Q: What does PBE+D3(BJ) give for BiSb3STe5 (space group R3m)?
A: The lattice parameter a is 4.236 Å, the lattice parameter c is 58.75 Å, the ρ<sub>calc</sub> is 6.789 g/cm³ and the average nearest-neighbor distance ⟨d<sub>NN</sub>⟩ is 2.980 Å.

Task: estimate the PBE result for SiGe<sub>2</sub> (space group No. 164).
Answer: volume 22.7 Å3/atom

Q: What does PBEsol give for Na<sub>2</sub>TaNbO<sub>6</sub> (space group No. 123) (under +1.12% shear between [001] and [100])?
A: The strain energy per atom is 0.373 meV atom⁻¹ and the shearing stress is 0.871 GPa.

Task: estimate the r2SCAN result for F₇K₂Mn₂Rb (space group I4/mmm) (under biaxial strain of +1.5% in the (001) plane) (remark: not the ground state).
Answer: maximum site-projected spin moment 4.183 μB, strain energy per atom 2.237 meV atom⁻¹ and direction-averaged in-plane stress σ<sub>ip</sub> (positive for tension) 1.470 GPa

Q: What does PET-MAD-S 1.6 (machine-learned potential) give for PbGe<sub>2</sub>Se<sub>3</sub> (space group No. 164) (at the lattice parameters of PbSn<sub>2</sub>Se<sub>3</sub>) (remark: without LO-TO splitting)?
A: The ω<sub>max</sub>(Γ) is 155 cm⁻¹.

Q: What does GW (G0W0 from PBE) give for Bi<sub>2</sub>O<sub>2</sub>Se (space group No. 139) (under uniaxial strain of -2.4% in the [001] direction)?
A: The calculated lowest direct band-gap energy E<sub>dir</sub> is 2.013 eV.

Task: estimate the PBE result for MoGe<sub>3</sub> (space group No. 223).
Answer: ρ<sub>calc</sub> 7.988 g/cm³, average nearest-neighbor distance ⟨d<sub>NN</sub>⟩ 2.611 Å, lattice parameter a 5.072 Å and average nearest-neighbor distance at the 12-coordinate Mo site 2.835 Å

Task: estimate the PBE result for HfTiO4 (space group P-421m) (-2.4% biaxial strain in the (110) plane).
Answer: calculated band gap 2.44 eV
When HfTiO4 (orthorhombic, Pbcn) is measured, the optical gap is 3.42 eV (film, annealed, indirect allowed transition, XPS Hf:Ti 0.38:0.62, optical absorption).

Task: estimate the optB88-vdW result for HfAlC<sub>2</sub> (space group No. 166).
Answer: near-Fermi-level density of states (DOS, window half-width ≈ 0.2 eV) 0.544 states/eV per atom and average v<sub>F</sub> 4.458 10⁵ m/s

Q: What does PBE give for Ta<sub>2</sub>W<sub>3</sub>CN<sub>4</sub> (space group No. 139)?
A: The calculated band gap is 0.00 eV.

Q: What does LDA give for ordered AlP<sub>0.5</sub>As<sub>0.5</sub> (space group No. 160)?
A: The harmonic mean of the directional hole effective masses is 0.272 m0.

Q: What does vdW-DF-C09 give for ordered CdS<sub>0.5</sub>Se<sub>0.5</sub> (space group No. 156) (P3m1 atomic arrangement with 50% mixed pairs)?
A: The calculated band gap is 0.83 eV.

Task: estimate the HSE06@PBE result for ordered Hf<sub>0.5</sub>Zr<sub>0.5</sub>O<sub>2</sub> (space group No. 115) (under uniaxial strain of -0.8% in the [110] direction).
Answer: calculated lowest direct band-gap energy E<sub>dir</sub> 6.382 eV

Task: estimate the r2SCAN+D4 result for B<sub>2</sub>NAs (space group No. 6) (under +1.5% shear between [001] and [010]).
Answer: near-Fermi-level density of states (DOS, window half-width ≈ 0.4 eV) 0.111 states/eV per atom

Q: What does LDA give for Mg2Cd3Zn3O8 (space group P3m1) (+2.4% uniaxial strain along [0001])?
A: The average electron effective mass is 0.13 m0.

Q: What does PBE give for A-type Sc<sub>2</sub>O<sub>3</sub> (remark: doubtful: it includes the strain energy of another functional's geometry)?
A: The energy relative to the R-3c phase is 93.51 meV atom⁻¹.